{"formula": "CoIr3Ru", "case": "(001)-oriented film, ~10 Å thick, indexed on the ordered crystal's axes, outermost Ir replaced by Ni", "xc": "DFT-HSE06", "calculated Eg [eV]": 0.00}